Computed values

We ran RPBE//r²SCAN+rVV10 on the reaction O-H* + O-Ti(OtBu)3* → (O)2Ti(OtBu)2* + tBuOH (later ligand exchange; following O-H* + Ti(OtBu)4 → O-Ti(OtBu)3* + tBuOH; the grafted Ti is bonded to one O and one OH of the surface) on hydroxylated anatase TiO₂(001) (4.7 terminal OH nm⁻²) (1.28 nm² cell) (remark: r2SCAN+rVV10 missed its lab check on barriers) and found that its E_act is 0.25 eV and its reverse barrier from the adsorbed products is 0.06 eV. We ran r²SCAN+rVV10 on the reaction B2H6(g) → BH3* + BH3(g) (dissociative adsorption; one BH3 stays on the Ge atom) at the two atoms of one dimer (bare Ge and bare P) on otherwise H-covered Ge(001)-2×1 (2.56 nm² cell) (remark: this method missed its lab check on barriers; a lower path may exist; no saddle was found) and found that its surface reaction barrier from the adsorbed reactant, E_act is 1.52 eV. We ran r²SCAN on r²SCAN+rVV10 geometries on the reaction Si-O + CH3OH → Si-OCH3 + H-O of one molecule with one Si-O bond in non-crystalline HfSiO₄ (at one 1.59 Å bond picked for a low product, with the attacked Si bonded to 4 O, and the leaving O to 1 Si and 1 Hf at an angle of 103° to the bond) (remark: barely checked against measurements; a learned potential made the glass; other bonds change too; probably about 0.2 eV too low, to judge by coupled cluster on molecules; the search is unsure in glasses with a metal; includes the molecule's move from another atom, where it may react more easily; leaves out any barrier to the bond's final parting) and found that its Ea (from the molecule's lowest state next to the bond) is 0.58 eV. We ran RPBE//r²SCAN+rVV10 on the etch step CH2F2(g) → CH2F (on 1 As) + F (on 1 Ga) (CH2F2 breaking its C-F bond) on clean In₀.₅Ga₀.₅As(110) (1.46 nm² cell) (remark: not checked against measurements; the alloy is an ordered stand-in) and found that its E(TS) − E(adsorbed reactants) is 1.07 eV, its energy of the transition state with respect to the infinitely separated reactants is 1.14 eV, its energy barrier for the reverse reaction is 1.56 eV and its overall activation barrier ΔE‡ (largest uphill difference between any state and a subsequent one) is 1.14 eV.